cubic lead hafnium oxide, starting symmetry: Pmmm by PBE0 (remark: doubtful: it includes the strain energy of another functional's geometry) → energy relative to the Pm-3m structure 0.06 meV/atom
YAlO₃ (yttrium monoaluminate) [R3̄c] by LDA → energy relative to the Pm-3m structure -100.5 meV/atom
cubic PbZrO3 [Pm-3m], started as Pmmm by r2SCAN → energy relative to the Pm-3m structure 0.00 meV/atom
macedonite (lead(II) titanate) by SevenNet-l3i5 (machine-learned potential) (remark: doubtful: it relaxed to a cell whose proportions differ from the given one's by over 8%) → energy relative to the Pm-3m structure -42.33 meV/atom